AlNi (space group No. 221), unsupported (111) film with a thickness of 0.74 nm, made, 9 atomic planes, top and bottom surfaces terminated by aluminum
functional: PBEsol on rescaled r²SCAN geometries
density of states at the Fermi level: 0.600 states/(eV atom)

AlIr (space group No. 221), unsupported (110) film with a thickness of 0.64 nm, made, slab of 3 atomic layers, ordered H adlayer (7.9 atoms/nm²) on the top surface
functional: r²SCAN
density of states at the Fermi level (per atom of the conductor): 0.522 states/(eV atom)

Al (space group Fm-3m), free-standing 0.69 nm thick (111) film, 3 atomic layers, with 7.3 H atoms/nm² adsorbed in an ordered layer on the top face
functional: PBEsol on rescaled r²SCAN geometries
density of states at the Fermi level (per atom of the conductor): 0.477 states/(eV atom)

TaAs (space group No. 109), free-standing [100] nanowire (d = 0.8 nm), 10 atoms/cell, cell formula Ta5As5
functional: PBEsol + non-self-consistent spin-orbit coupling on rescaled r²SCAN geometries
density of states at the Fermi level: 0.158 states/(eV atom)

Mo2N (space group No. 141), free-standing [100] nanowire (d = 0.57 nm), 9 atoms/cell, cell formula Mo6N3
functional: PBEsol on rescaled r²SCAN geometries
remark: partly reconstructed from the ideal cut
density of states at the Fermi level (broadened, with the Fermi level inside its gap): 0.0890 states/(eV atom)

WSi2 (space group No. 139), unsupported (110) film with a thickness of 0.68 nm, made, slab of 3 atomic layers, ordered H adlayer (5.6 atoms/nm²) on the top surface
functional: PBEsol on rescaled r²SCAN geometries
density of states at the Fermi level (per atom of the conductor): 0.692 states/(eV atom)

MoSi2 (space group I4/mmm), free-standing 0.59 nm thick (101) film, 6 atomic layers, both faces Si-terminated and cut 0.99 Å above the next Mo layer, with 7.4 F atoms/nm² adsorbed in an ordered layer on the top face
functional: r²SCAN
density of states at the Fermi level (per atom of the conductor): 0.313 states/(eV atom)

IrSi (space group No. 62), Si randomly substituted for Ir, c = 3.0/100 per lattice site, or 6% relative to Ir sites only
functional: LDA on PBEsol geometries
remark: a cell changed shape, which a film might not allow
density of states at the Fermi level: 0.27 states/(eV atom)

AlCo (space group No. 221), unsupported (110) film with a thickness of 2.4 nm, made, 12 ML thick
functional: GGA-PBEsol
density of states at the Fermi level: 0.379 states/(eV atom)

Ru (space group P63/mmc), free-standing 0.64 nm diameter [0001] nanowire, 10 atoms per repeat
functional: r²SCAN
remark: magnetic here, unlike the bulk, perhaps spuriously
density of states at the Fermi level: 0.652 states/(eV atom)

Mo (space group Im-3m), free-standing 1.64 nm diameter [111] nanowire, 37 atoms per repeat
functional: r²SCAN
density of states at the Fermi level: 0.785 states/(eV atom)

ZrN (space group No. 225), unsupported (111) film with a thickness of 0.66 nm, made, 5 atomic planes, top and bottom surfaces terminated by zirconium
functional: r²SCAN
remark: magnetic here, unlike the bulk, perhaps spuriously
density of states at the Fermi level: 0.646 states/(eV atom)

Al3Sc (space group Pm-3m), free-standing 0.92 nm diameter [100] nanowire, 16 atoms per repeat, as Al12Sc4
functional: PBEsol on rescaled r²SCAN geometries
density of states at the Fermi level: 0.389 states/(eV atom)

Rh (space group No. 225), unsupported (100) film with a thickness of 0.38 nm, made, 2 ML thick
functional: r²SCAN
remark: magnetic here, unlike the bulk, perhaps spuriously; functionals differ widely on its moments
density of states at the Fermi level: 1.62 states/(eV atom)

AlRh (space group No. 221), free-standing [111] nanowire (d = 1.33 nm), 54 atoms/cell, cell formula Al27Rh27
functional: r²SCAN
density of states at the Fermi level: 0.490 states/(eV atom)

Ir (space group No. 225), unsupported (100) film with a thickness of 0.77 nm, made, slab of 4 atomic layers, ordered N adlayer (6.7 atoms/nm²) on the top surface
functional: PBEsol + non-self-consistent spin-orbit coupling on rescaled r²SCAN geometries
density of states at the Fermi level (per atom of the conductor): 1.20 states/(eV atom)

TiSi2 (space group Fddd), free-standing 0.64 nm thick (001) film, with a the shortest axis and c the longest, 3 atomic layers, with 5.1 H atoms/nm² adsorbed in an ordered layer on the top face
functional: PBEsol on rescaled r²SCAN geometries
density of states at the Fermi level (per atom of the conductor): 0.568 states/(eV atom)

WC (space group No. 187), unsupported (0001) film with a thickness of 2.98 nm, made, 21 atomic planes, top and bottom surfaces terminated by tungsten
functional: PBEsol + non-self-consistent spin-orbit coupling on rescaled r²SCAN geometries
density of states at the Fermi level: 0.181 states/(eV atom)

W2N (space group I41/amd), randomly placed Si atoms on W sites, 3.1 per 100 lattice sites, or 5% of the W sites
functional: LDA on PBEsol geometries
remark: many defects may have changed form on relaxing
density of states at the Fermi level: 0.48 states/(eV atom)

Cu (space group No. 225), randomly distributed N interstitials, 2.9 defects per 100 lattice sites
functional: GGA-PBEsol
density of states at the Fermi level: 0.31 states/(eV atom)

Al2Cu (space group No. 140), unsupported (110) film with a thickness of 0.99 nm, made, 9-atomic-layer slab with two Al-terminated surfaces, each cleaved 1.35 Å above the underlying Al layer, top side carrying an ordered H adlayer of 4.9 × 10¹⁴ atoms/cm²
functional: RPBE on rescaled r²SCAN geometries
density of states at the Fermi level (per atom of the conductor): 0.393 states/(eV atom)

AlRu (space group No. 221), free-standing [100] nanowire (d = 1.17 nm), 24 atoms/cell, cell formula Al12Ru12
functional: PBEsol + non-self-consistent spin-orbit coupling on rescaled r²SCAN geometries
remark: functionals differ widely on its moments
density of states at the Fermi level: 1.11 states/(eV atom)

YAl2 (space group No. 227), anti-site disordering, long-range order parameter S = 0.76, with 1 fully ordered and 0 fully disordered
functional: LDA on PBEsol geometries
density of states at the Fermi level: 0.58 states/(eV atom)
energy above the perfect crystal: 0.164 eV/atom

HfAl (space group Cmcm), antisite disorder, long-range order parameter 0.75, where 1 is ordered and 0 random
functional: LDA on PBEsol geometries
remark: a cell changed shape, which a film might not allow
density of states at the Fermi level: 0.67 states/(eV atom)
energy above the perfect crystal: 0.111 eV/atom